First-principles data

Crystal	Space group	Case	Method	Volume [Å³/atom]
Cs2SnSiO4	P-3m1	-	MACE-MPA-0 (machine-learned potential)	16.9
ordered Ta0.5Nb0.5N	P-6m2	-1.2% biaxial strain parallel to (0001)	DFT-PBEsol	10.4